With PET-OMat-S (machine-learned potential), we obtain for Li₃Sn (No. 225) a longitudinal speed of sound in a polycrystal of 4.105 km/s, a transverse speed of sound in a polycrystal of 2.459 km/s and an elastic Debye temperature of 310.5 K.

Calculations on HfN (hafnium(III) nitride) (No. 189) (+1.5% biaxial strain in the (0001) plane) with SOGGA yield a density of states within about 0.2 eV of the Fermi level of 0.630 states/eV per atom, an energy relative to the unstrained cell of 8.127 meV/atom and a mean in-plane stress, positive in tension of 7.029 GPa.

With r2SCAN+D3(BJ), we obtain for HfO₆Zr (No. 6) (remark: doubtful) a mean electron mass of 1.02 m_e.

Calculations on Zr2Ti4GeAs2 (Amm2) (+3% biaxial strain in the (001) plane) with DFT-PBEsol yield an energy relative to the unstrained cell of 17.92 meV/atom and a mean in-plane stress, positive in tension of 5.805 GPa.